Computed values

formula, space group, system, method, remark, activation energy for migration in the (010) plane neglecting zero-point energy [eV], ZPE-corrected diffusion barrier in the (010) plane [eV]
zirconium disilicide (ZrSi₂), #63, "Pᵢ migration, host Si pushed off its site and replaced by P in the relaxed initial state", r²SCAN, not checked against measurements; a lower path may have been missed, 1.13, 1.12